With PET-MAD-S 1.6 (machine-learned potential), we obtain for MoZrCS (space group #186) (P3m1 order with 100% unlike pairs) an energy per atom referenced to the P-6m2-ordered phase with 100% unlike pairs of -11.62 meV per atom.